First-principles data

r2SCAN+rVV10 run on MgSiO3 with an amorphous structure, one Ar atom, at one cell's bottleneck, in a ring of 3 Mg, 3 Si and 6 O atoms, centred 2.03 Å from the nearest atom of the undisturbed glass, closest contact Ar to O 2.45 Å, at the transition state (remark: a learned potential made the glass; bonds of the glass change; one of the path's saddles is unconfirmed, so the barrier may be too low; a lower path may be missing) finished: highest harmonic frequency of the guest (host atoms fixed) = 330 cm^-1, 2nd largest harmonic wavenumber of the guest species with the host immobilized = 190 cm^-1
r2SCAN+rVV10 run on GeSe2 with an amorphous structure, one H2 molecule, at one cell's bottleneck, in a ring of 11 Ge and 11 Se atoms, centred 2.54 Å from the nearest atom of the undisturbed glass, closest contact H to Se 2.60 Å, at the transition state (remark: a learned potential made the glass) finished: highest harmonic frequency of the guest (host atoms fixed) = 4320 cm^-1, 2nd largest harmonic wavenumber of the guest species with the host immobilized = 590 cm^-1, 3rd highest harmonic eigenfrequency of the guest with the glass immobilised = 350 cm^-1, guest harm. vib. freq. (4th highest, glass fixed) = 330 cm^-1, guest harm. vib. freq. (5th highest, glass fixed) = 230 cm^-1
r2SCAN+rVV10 run on amorphous Na2Si2O5, one Ar atom, at one cell's bottleneck, in a ring of 4 Na, 3 Si and 7 O atoms, centred 0.98 Å from the nearest atom of the undisturbed glass, closest contact Ar to O 2.71 Å, at the transition state (remark: a learned potential made the glass; bonds of the glass change) finished: highest harmonic frequency of the guest (host atoms fixed) = 200 cm^-1, 2nd largest harmonic wavenumber of the guest species with the host immobilized = 100 cm^-1
r2SCAN+rVV10 run on TiSi2O6 with an amorphous structure, one H2O molecule, at rest in the lowest-energy site of one cell, centered 2.14 Å from the nearest atom of the pristine glass, shortest contact O–Ti 2.24 Å (remark: a learned potential made the glass; bonds of the glass change) finished: guest harm. vib. freq. (7th highest, glass fixed) = 270 cm^-1, guest harm. vib. freq. (8th highest, glass fixed) = 170 cm^-1, guest harm. vib. freq. (9th highest, glass fixed) = 120 cm^-1
r2SCAN+rVV10 run on amorphous Y2Si2O7, one H2 molecule, at one cell's bottleneck, in a ring of 3 Y, 2 Si and 5 O atoms, centred 1.8 Å from the nearest atom of the undisturbed glass, closest contact H to O 1.93 Å, at the transition state (remark: a learned potential made the glass; bonds of the glass change) finished: highest harmonic frequency of the guest (host atoms fixed) = 4330 cm^-1, 2nd largest harmonic wavenumber of the guest species with the host immobilized = 1030 cm^-1, 3rd highest harmonic eigenfrequency of the guest with the glass immobilised = 950 cm^-1, guest harm. vib. freq. (4th highest, glass fixed) = 670 cm^-1, guest harm. vib. freq. (5th highest, glass fixed) = 390 cm^-1
r2SCAN+rVV10 run on Si52N56H16 supercell representing Si-rich amorphous SiN:H with 13 at% H, one NH3 molecule, static geometry at the minimum-energy site of one simulation cell, centre 2.3 Å from the closest atom of the guest-free glass, closest contact H···H = 1.85 Å (remark: the glass is a bond-switching model; for the intact gas, which may also react with the glass) finished: guest harm. vib. freq. (7th highest, glass fixed) = 840 cm^-1, guest harm. vib. freq. (8th highest, glass fixed) = 810 cm^-1, guest harm. vib. freq. (9th highest, glass fixed) = 420 cm^-1, guest harm. vib. freq. (10th highest, glass fixed) = 360 cm^-1, guest harm. vib. freq. (11th highest, glass fixed) = 350 cm^-1, guest harm. vib. freq. (12th highest, glass fixed) = 280 cm^-1
r2SCAN+rVV10 run on amorphous As2Se3, one CO2 molecule, at one cell's bottleneck, centred 1.16 Å from the nearest atom of the undisturbed glass, closest contact O to As 2.84 Å, at the transition state (remark: a learned potential made the glass) finished: highest harmonic frequency of the guest (host atoms fixed) = 2380 cm^-1, 2nd largest harmonic wavenumber of the guest species with the host immobilized = 1340 cm^-1, 3rd highest harmonic eigenfrequency of the guest with the glass immobilised = 580 cm^-1, guest harm. vib. freq. (4th highest, glass fixed) = 550 cm^-1, guest harm. vib. freq. (5th highest, glass fixed) = 180 cm^-1, guest harm. vib. freq. (6th highest, glass fixed) = 180 cm^-1
r2SCAN+rVV10 run on GeS2 with an amorphous structure, one HCl molecule, at rest in the lowest-energy site of one cell, centered 3.38 Å from the nearest atom of the pristine glass, shortest contact H–S 2.23 Å (remark: a learned potential made the glass; for the intact gas, which may also react with the glass) finished: highest harmonic frequency of the guest (host atoms fixed) = 2480 cm^-1, 2nd largest harmonic wavenumber of the guest species with the host immobilized = 500 cm^-1, 3rd highest harmonic eigenfrequency of the guest with the glass immobilised = 380 cm^-1, guest harm. vib. freq. (4th highest, glass fixed) = 120 cm^-1, guest harm. vib. freq. (5th highest, glass fixed) = 70 cm^-1, guest harm. vib. freq. (6th highest, glass fixed) = 40 cm^-1